r2SCAN+rVV10 predicts that hexafluorobutadiene adsorbed on hydroxylated α-Al2O3(0001), with 15.3 bridging OH per nm² (coverage 0.73 × 10¹⁴ cm⁻², molecular state) has a deformation energy of the surface of 0.03 eV, a deformation energy of the adsorbate of 0.07 eV, an interaction energy of the deformed adsorbate and surface of -0.80 eV and a nonlocal dispersion term of the adsorption energy of -0.40 eV.

r2SCAN+rVV10 gives CF4/Si(100)-p(2×2), clean surface with buckled dimers (coverage 0.85 × 10¹⁴ cm⁻², molecular state) a deformation energy of the surface of 0.00 eV, a deformation energy of the adsorbate of 0.00 eV, an interaction energy of the deformed adsorbate and surface of -0.21 eV, a nonlocal dispersion term of the adsorption energy of -0.14 eV, a zero-point energy change on adsorption of 0.01 eV and a highest harmonic wavenumber of the adsorbate of 1242 cm-1.

r2SCAN+rVV10 gives 1,2,4-triazole adsorbed on amorphous SiO2 with 2.1 OSiMe3 and 2.1 OH per nm² (coverage 0.69 × 10¹⁴ cm⁻², molecular state) (remark: distant slab atoms move, so it may depend on the cell's size; one small patch, and a learned potential made the glass; the surface is metastable, as it has a lower form) a deformation energy of the surface of 0.27 eV, a deformation energy of the adsorbate of 0.02 eV, an interaction energy of the deformed adsorbate and surface of -1.10 eV and a nonlocal dispersion term of the adsorption energy of -0.25 eV.

r2SCAN+rVV10 predicts that ZnEt2 adsorbed on Si0.5Ge0.5(100), with OH on each dimer's Si and H on its Ge, on alternate sides of the row (coverage 0.82 per nm², intact) (remark: one random arrangement of the alloy; at best metastable, as a reacted form is lower in r2SCAN+rVV10) has a deformation energy of the surface of 0.07 eV, a deformation energy of the adsorbate of 0.06 eV, an interaction energy of the deformed adsorbate and surface of -0.98 eV and a nonlocal dispersion term of the adsorption energy of -0.37 eV.

r2SCAN+rVV10 predicts that CoCp2 adsorbed on bare monoclinic HfO2(-111) (coverage 0.76 × 10¹⁴ cm⁻², molecular state) has a deformation energy of the surface of 0.16 eV, a deformation energy of the adsorbate of 0.03 eV, an interaction energy of the deformed adsorbate and surface of -1.31 eV and a nonlocal dispersion term of the adsorption energy of -0.53 eV.

r2SCAN+rVV10 gives SiMe3(OMe) adsorbed on TiN(111), with a full layer of NH in the places of the next N (coverage 1.08 × 10¹⁴ cm⁻², molecular state) (remark: an idealized termination) a deformation energy of the surface of 0.03 eV, a deformation energy of the adsorbate of 0.00 eV, an interaction energy of the deformed adsorbate and surface of -0.56 eV and a nonlocal dispersion term of the adsorption energy of -0.39 eV.

r2SCAN+rVV10 gives 2,2,6,6-tetramethyl-3,5-heptanedione (enol) adsorbed on β-Si3N4(0001) with 6.0 F and 6.0 NH per nm² (coverage 0.67 × 10¹⁴ cm⁻², molecular state) a deformation energy of the surface of 0.02 eV, a deformation energy of the adsorbate of 0.02 eV, an interaction energy of the deformed adsorbate and surface of -0.81 eV and a nonlocal dispersion term of the adsorption energy of -0.52 eV.

r2SCAN+rVV10 predicts that O2 on fluorinated monoclinic ZrO2(-111) with 18.0 F/nm² (coverage 0.75 × 10¹⁴ cm⁻², molecular state) (remark: the surface is metastable, as it has a lower form) has a deformation energy of the surface of 0.01 eV, a deformation energy of the adsorbate of 0.00 eV, an interaction energy of the deformed adsorbate and surface of -0.20 eV, a nonlocal dispersion term of the adsorption energy of -0.13 eV, a zero-point energy change on adsorption of 0.02 eV and a highest harmonic wavenumber of the adsorbate of 1619 cm-1.

r2SCAN+rVV10 predicts that (CH3)3SiCl adsorbed on bare Ru(0001) (coverage 0.99 × 10¹⁴ cm⁻², molecular state) (remark: at best metastable, as a reacted form is lower in r2SCAN+rVV10) has a deformation energy of the surface of 0.04 eV, a deformation energy of the adsorbate of 0.06 eV, an interaction energy of the deformed adsorbate and surface of -0.97 eV and a nonlocal dispersion term of the adsorption energy of -0.49 eV.

r2SCAN+rVV10 gives HfCp2Cl2 adsorbed on bare α-MoO3(010) (coverage 0.77 per nm², intact) (remark: the gap nearly closes, so it's sensitive to the cell and method) a deformation energy of the surface of 0.05 eV, a deformation energy of the adsorbate of 0.02 eV, an interaction energy of the deformed adsorbate and surface of -0.64 eV and a nonlocal dispersion term of the adsorption energy of -0.48 eV.

r2SCAN+rVV10 gives (CH3)3SiCl adsorbed on bare Cu(100) (coverage 0.99 × 10¹⁴ cm⁻², molecular state) a deformation energy of the surface of 0.02 eV, a deformation energy of the adsorbate of 0.03 eV, an interaction energy of the deformed adsorbate and surface of -0.70 eV and a nonlocal dispersion term of the adsorption energy of -0.38 eV.